With AK13, we obtain for monoclinic AlBN₂ (Cm) (ε_biax = +1% in the (100) plane) a theoretical smallest direct gap of 4.277 eV.